compound & symmetry & case & functional & cell volume per atom [Å^3/atom] \\
\hline
GeO7SiY2 & Cm, no. 8 & ε_[001] = +3%, uniaxial & SevenNet-0 (machine-learned potential) & 14 \\